Calculated properties

According to r2SCAN, AlInS3 [P61] has a mean atomic volume of 23.8 Å³ per atom.